Computed values

Within DFT-LDA, silicon incorporated on the nitrogen sublattice (site 1 of 3) in InAlSc4N6 (space group C2) (site fraction 1/24) (remark: doubtful: it includes the strain energy of another functional's geometry) is found to have a ΔE_sub of 7.8 eV. Within WC, Zn substituting for Pd in L12 PdCu3 (space group Pm-3m) (1 in 8) (remark: doubtful: it includes the strain energy of another functional's geometry) is found to have a ΔE_sub of -0.2 eV. Within GGA-PBEsol, Na substituting for Ca in CaMgC2N4 (space group C2/m) (1 in 4) is found to have a ΔE_sub of 3.8 eV. Sn substituting for In in Y2ScInN4 (space group C2/m) (1 in 4) was studied in GGA-PBEsol, where its ΔE_sub equals 0.5 eV. La substituting for Hf (4-fold site) in Hf3TiO8 (space group Fmm2) (1 in 6) was studied in GGA-PBE (remark: doubtful: it includes the strain energy of another functional's geometry), where its ΔE_sub equals 2.7 eV. Within GGA-PBEsol, carbon incorporated on the nitrogen sublattice in beta-gallium mononitride (site fraction 1/16) (remark: doubtful) is found to have a ΔE_sub of 3.6 eV. Indium incorporated on the titanium sublattice in SnTiMn2O6 (space group R3) (site fraction 1/4) was studied in r2SCAN meta-GGA (remark: doubtful: it includes the strain energy of another functional's geometry), where its ΔE_sub equals 4.9 eV. Within MACE-MPA-0 (machine-learned potential), lead incorporated on the tin sublattice (site 2 of 5) in Sn2Na (space group C2/m) (site fraction 1/16) is found to have a ΔE_sub of 0.3 eV. Germanium incorporated on the boron sublattice in a sheet of boron nitride (BN) (site fraction 1/16) was studied in GGA-PBEsol, where its ΔE_sub equals 4.7 eV. Within optB88-vdW, Sc substituting for Ti in 1T-TiSe2 (space group P-3m1) (under -3.6% of biaxial strain in the (0001) plane, 1 in 9) (remark: doubtful: it includes the strain energy of another functional's geometry) is found to have a ΔE_sub of -0.2 eV. Within SevenNet-l3i5 (machine-learned potential), titanium incorporated on the scandium sublattice in InScYN3 (space group I4mm) (site fraction 1/5) is found to have a ΔE_sub of 0.8 eV. Within GGA-PBEsol, gold incorporated on the germanium sublattice (site 1 of 2) in SnGe2SeTe2 (space group Cm) (site fraction 1/8) is found to have a ΔE_sub of 0.7 eV.